DFT results

Compound	System	Method	Remark	Result
AlN	Y dopant on an Al site next to an Al vacancy, charge 0, spin 3/2, about Cs symmetry, nucleus: N with 3 Al at 1.87 to 1.90 Å and 1 Y at 2.61 Å, 3.46 Å from the atom with the most spin	PBEsol on HSE06 geometries	-	isotropic part of the nitrogen-14 hyperfine tensor 5.41 MHz; ¹⁴N anisotropic hyperfine constant b (A∥ = a + 2b) 4.70 MHz; quadrupolar coupling constant CQ for nitrogen-14 1.58 MHz; N↑ − N↓ in the atom's Voronoi cell 0.314 electrons
cubic BN	Mg dopant on a B site next to a N vacancy, charge +1, spin 1/2, about C3v symmetry, nucleus: N with 4 B at 1.48 to 1.61 Å, 1.48 Å from the atom with the most spin, mean of 3 alike	r2SCAN on HSE06 geometries	in a test radical the isotropic part was over 25% off the all-electron value	isotropic part of the nitrogen-14 hyperfine tensor 1.32 MHz; ¹⁴N anisotropic hyperfine constant b (A∥ = a + 2b) 1.49 MHz
GaN	Cd dopant on a Ga site next to the Ga self-interstitial, charge +1, spin 1/2, about Cs symmetry, nucleus: N with 5 Ga at 2.00 to 2.17 Å, 2.02 Å from the atom with the most spin, mean of 2 alike	r2SCAN on HSE06 geometries	this charge is never the stable one; in a test radical the isotropic part was over 25% off the all-electron value	isotropic part of the nitrogen-14 hyperfine tensor 35.5 MHz; ¹⁴N anisotropic hyperfine constant b (A∥ = a + 2b) 2.76 MHz